## WOBr4 (space group I4), -1.5% biaxial strain in the (001) plane
GLLB-SC results
electron effective mass: 1.10 mₑ

## Al₈PAs₄Sb₃ (space group #160)
GGA-PBEsol results
remark: doubtful
electron effective mass: 0.35 mₑ

## GeSe2 (space group I-42d), at 4 GPa
mBJ results
electron effective mass: 0.46 mₑ

## MgSn₃C₄N₈ (space group #166)
LDA results
electron effective mass: 0.54 mₑ

## Cs₂PbTe₂ (space group #72), under biaxial strain of -1.2% in the (001) plane
HSE06 results
remark: doubtful
electron effective mass: 1.09 mₑ

## NaAl₂S₃I (space group #8)
LDA results
electron effective mass: 0.35 mₑ

## C4H3N3 (space group Pc), +1.5% uniaxial strain along [001]
r2SCAN+D3(BJ) results
remark: doubtful
electron effective mass: 3.37 mₑ

## CsH (space group #221)
vdW-DF-C09 results
remark: doubtful
electron effective mass: 0.36 mₑ

## CaReF₆ (space group #166)
GGA-PBEsol results
remark: doubtful: two programs disagree under PBEsol
electron effective mass: 4.75 mₑ

## Lu2CCl2 (space group R-3m), -1% uniaxial strain along [1-100]
TASK results
remark: doubtful
electron effective mass: 0.51 mₑ

## Ga₆Al₂Se₅S₃ (space group #156), under biaxial strain of +3% in the (0001) plane
r2SCAN+D3(BJ) results
remark: doubtful
electron effective mass: 0.60 mₑ

## La3Y2ScO9 (space group P3m1)
GGA-PBEsol results
remark: doubtful
electron effective mass: 2.15 mₑ